Formula, Space group, Case, Theory, Remark, Result
free-standing β-Ga2O3 (100) slab (C2/m phase) with 6 cation layers, -, "indices on the 12.2×3.0×5.8 Å cell, (2×1) cell, no passivation, 1 substitutional In on Ga per 35 Å² supercell, dopants at mid-slab", one-shot HSE06 on r²SCAN+rVV10 orbitals and geometries, not checked against measurements; the k-mesh can miss a band edge, "higher of the two faces' vacuum levels minus the valence band edge energy 8.19 eV; ionisation energy on the lower-vacuum-level side 8.04 eV; higher-vacuum-level-side electron affinity 4.26 eV; electron affinity (E_vac − EC), lower-E_vac surface 4.12 eV; computed band gap (counting any surface states) 3.92 eV"
(11-20) facet of α-AlF3, -, "reaction Al* + F* + SiI4(g) → AlI* + SiFI3(g) at a top Al atom (originally bonded to 5 F), simulation cell with a 1.39 nm² cross-section parallel to the surface", HSE06-D3(BJ)//r²SCAN+rVV10, not checked against measurements, reaction energy ΔE for taking up the ligand -0.19 eV
transition state of the gas-phase abstraction Ta(N(CH3)2)5 + CH3 → Ta(CH3NCH2)(N(CH3)2)4 + CH4, -, reaction path with spin multiplicity 2, ωB97X-D3(BJ), -, C···H separation in the bond undergoing cleavage 1.27 Å; MBO of the breaking C–H bond 0.62; C-H distance (forming bond) 1.48 Å; Mayer bond order (MBO) of the C–H bond being formed 0.43
Ga2O3 in the amorphous state, -, "O atom (bonded to 3 Ga; 3.45 Å from the defect) (the lower in shift of 2 such) at an O vacancy with one H 2.4 Å away (charge -1; as H on metal; the missing O was bonded to 4 Ga; the metals nearest to the vacant site are Ga at 1.2 Å, Ga at 1.5 Å, Ga at 3.2 Å, Ga at 3.4 Å and Ga at 3.4 Å)", DFT-r2SCAN, "not checked against measurements; a learned potential made the glass; metals trap two of the electrons; without the cell's charged background, about 0.2 eV higher per unit of positive charge; with the core hole its sign may differ", "O 1s binding energy shift without final-state effects, relative to the O average in the defect-free film -0.37 eV; initial-state O 1s core-level shift (CLS) from the same atom's binding energy in the pristine structure 0.00 eV"
amorphous InGaZnO_x (In/Ga/Zn molar ratio 2/3/1), -, "O atom (bonded to 1 In, 2 Ga and 1 Zn; to 1 In and 2 Ga without the defect; 2.62 Å from the defect) at interstitial H (charge -1; as H on metal; nearest metals Ga at 1.7 Å, Zn at 1.8 Å, Ga at 2.7 Å, Ga at 3.1 Å and In at 3.2 Å)", LAK on r²SCAN geometries, such values missed their lab check; a learned potential made the glass; usually not the lowest form at this charge, ¹⁷O quadrupolar coupling constant C_Q 4.02 MHz
Cu, Fm-3m, "Ag-P pair (Ag on Cu's site and P on Cu's site), 108-site supercell", PBEsol on rescaled r²SCAN geometries, the same calculation in r2SCAN missed its lab check on indium's pairs in Cu and Ag, "binding energy (most stable structure identified, positive for attraction and negative for repulsion) 0.003 eV"
"Pca2₁ Hf0.5Zr0.5O2 with 6.25% Sr on cation sites, compensated by vacancies on 3.12% of O sites", -, "film orientation (001), -2% biaxial strain, single quasi-random Hf15Zr15Sr2O62 supercell, lowest unconstrained path located for switching 32 formula units", HSE06 on r²SCAN+rVV10 geometries, -, computed band gap (at the transition state) 5.33 eV
single Cd atom on freestanding 1H-WS2 monolayer with two adjacent S column vacancies (four S atoms missing), -, relaxed adsorption geometry, r²SCAN+rVV10, this method missed its lab check, atom-to-midplane distance of the sheet 2.17 Å
V_N+Cl defect near the interface of a pseudomorphic Al0.25Ga0.75N film on GaN(0001), -, "interface 1 (Al0.25Ga0.75N on Ga-polar GaN(0001)), 1.6 Å into the GaN", DFT-HSE06, one site in one model, "M_tot (spin) for charge state +2 0.00 Bohr magnetons; closest-neighbor bond length of the Cl atom, to Ga, charge state +2 2.365 Å; IAO charge of the Cl atom, charge state +2 0.05 e"
interstitial H in amorphous In-Zn oxide (In:Zn = 1:2), -, mean over samples, HISS + transition-state theory with r²SCAN prefactors, "a learned potential made the glass; the activation energy is too high, to judge by measurements", "log10 of the effective defect diffusivity in cm²/s at 100 °C, Fermi level at the conduction band minimum, including trapping at charge -1 -17.9; log10 of the effective defect diffusivity in cm²/s at 200 °C, Fermi level at the conduction band minimum, including trapping at charge -1 -14.3; log10 of the effective defect diffusivity in cm²/s at 300 °C, Fermi level at the conduction band minimum, including trapping at charge -1 -11.9; log10 of the effective defect diffusivity in cm²/s at 400 °C, Fermi level at the conduction band minimum, including trapping at charge -1 -10.3"
cubic ZrN, "Fm-3m, cubic", "hafnium impurity atoms dissolved, chemical potentials bounded by the elemental phases or spontaneous vacancy formation, competing compounds not considered", RPBE on r²SCAN geometries, the same calculation in r2SCAN missed its lab check, "equilibrium activation energy for diffusion by the Zr vacancy mechanism, relative to its most stable site (Zr-rich limit) 6.16 eV; activation energy for Zr-vacancy-mediated diffusion at equilibrium under N-rich conditions, referenced to the most stable site 4.19 eV"
"H-saturated Si(100)-2×1 (two H per dimer, one on each Si)", -, "band of the skeletal bend at C bonded to three C and Ru (mixed with the skeletal bend at Ru bonded to five C and two Si; the lower in wavenumber of 2 such; one mode per cell) at the reacting site after the step Si-H* + Ru(EtCp)(dmpd) → Si-Ru(EtCp)* + Hdmpd (dmpd = 2,4-dimethylpentadienyl), cell covering 1.2 square nanometres", rev-vdW-DF2, not checked against measurements; the product may have lower forms, IR intensity per cell from the dynamic dipole normal to the surface 0.0 km/mol
InAl3P4, P-43m, "Fe on In's site, an ordered alloy", r²SCAN with HSE06 band edges, this method missed its lab check on levels, zero-phonon line for hole capture in charge state -1 1.40 eV; reorganisation energy λ for hole capture by a centre of charge -1 0.11 eV; emission linewidth at 300 K for hole capture by the -1 charge state 0.17 eV
As2Se3 in the amorphous state, -, "one CH4 molecule, lowest-energy interstitial site of one cell, centre 2.63 Å from the nearest pristine host atom, shortest contact with the host H···Se 2.70 Å, static configuration", r²SCAN+rVV10, a learned potential made the glass, "guest harm. vib. freq. (highest, glass fixed) 3130 cm-1; 2nd highest harmonic frequency from the guest-only partial Hessian 3120 cm-1; harmonic wavenumber ν̃ of the 3rd highest guest mode in a rigid glass matrix 3100 cm-1; 4th highest harmonic normal-mode frequency of the gas species with the glass network fixed 2990 cm-1; 5th highest harmonic normal-mode frequency of the gas species with the glass network fixed 1520 cm-1; 6th highest harmonic normal-mode frequency of the gas species with the glass network fixed 1510 cm-1"
a shorted capacitor of tetragonal (P4mm) PbZr0.5Ti0.5O3 (001) between Cr(001) electrodes, -, "16 cation planes thick, ending in (Zr,Ti)O2 below and PbO above, ordered alloy, bcc Cr strained to fit the film, abrupt single-domain model", RPBE on r²SCAN+rVV10 geometries, "not checked against measurements; sensitive to spin; a band edge may be pinned at the Fermi level; carriers spilled into the film in r2SCAN+rVV10, so barriers and fields reflect a pinned band edge, not the interface; electrons in the film probably pin an interface's barrier", "ΔΦBn (mean of top and bottom interfaces, up minus down polarization) 0.29 eV"
conversion of adsorbed CH3O and adsorbed NH3 into adsorbed CH3OH and adsorbed NH2 on Hf/N-terminated HfN(100), -, -, optB88-vdW//rev-vdW-DF2, not checked against measurements, "reaction energy E_rxn, non-interacting separate adsorbates 0.97 eV"